ZrCuGe (space group No. 62) | r²SCAN+SOC | density of electronic states g(E) within roughly 0.4 eV on either side of the Fermi level 0.411 states/eV per atom
HfVCo4 (space group F-43m) | MS-PBEl | density of electronic states g(E) within roughly 0.4 eV on either side of the Fermi level 0.859 states/eV per atom | spin polarization around the Fermi energy 29.23 % | maximum atom-resolved spin moment 1.691 μB
Zr3PtCu2Al3 (space group No. 157), Pt_Al× center, 27-atom host supercell | DFT (r2SCAN) | density of electronic states g(E) within roughly 0.4 eV on either side of the Fermi level 0.606 states/eV per atom
BaCaPdAg (space group No. 5) | DFT-PBEsol | density of electronic states g(E) within roughly 0.4 eV on either side of the Fermi level 0.498 states/eV per atom | G_Hill 16.19 GPa | isotropic Young's modulus in the Voigt–Reuss–Hill (VRH) scheme 42.36 GPa | isotropic Poisson ratio (VRH) 0.308 | longitudinal wave velocity of the polycrystalline aggregate 3.155 km s⁻¹ | polycrystalline transverse sound velocity 1.662 km s⁻¹
Rh4InSe8 (space group No. 119), Cl_Se center (4-fold site), 1 of 16 replaced | DFT-PBEsol | density of electronic states g(E) within roughly 0.4 eV on either side of the Fermi level 0.451 states/eV per atom
MgLa2Pt3Zn4 (space group P-4m2), neutral La-on-Zn antisite (site 2 of 3), 30-atom cell | hybrid DFT (HSE06) | density of electronic states g(E) within roughly 0.4 eV on either side of the Fermi level 0.462 states/eV per atom
IrGa4Al (space group No. 140) | DFT-PBEsol | density of electronic states g(E) within roughly 0.4 eV on either side of the Fermi level 0.372 states/eV per atom | G_Hill 33.38 GPa | isotropic Young's modulus in the Voigt–Reuss–Hill (VRH) scheme 90.98 GPa | elastic modulus C11 163.1 GPa | elastic modulus C12 59.88 GPa | elastic modulus C13 84.43 GPa
TaW3S2Se6 (space group No. 187), As_Se center (site 1 of 3), 1 of 18 replaced | SCAN+rVV10 | density of electronic states g(E) within roughly 0.4 eV on either side of the Fermi level 0.188 states/eV per atom
Magnéli phase Ti5O9, Mn_Ti center (site 1 of 6), 1 of 10 replaced | DFT (r2SCAN) | density of electronic states g(E) within roughly 0.4 eV on either side of the Fermi level 0.396 states/eV per atom | spin polarization around the Fermi energy 47.15 % | total spin moment per cell 6.995 μB | maximum atom-resolved spin moment 4.030 μB
In5Sn2Bi4 (space group P2/m), neutral Sn vacancy, 33-atom cell | DFT-PBEsol (remark: doubtful) | density of electronic states g(E) within roughly 0.4 eV on either side of the Fermi level 0.493 states/eV per atom
Ga6AlAsSb6 (space group No. 160), As_i× center, 42-atom host supercell | DFT (r2SCAN) | density of electronic states g(E) within roughly 0.4 eV on either side of the Fermi level 0.125 states/eV per atom
Sc7BiTe2Se2 (space group No. 1), short dopant–dopant distance | DFT (r2SCAN) | density of electronic states g(E) within roughly 0.4 eV on either side of the Fermi level 0.807 states/eV per atom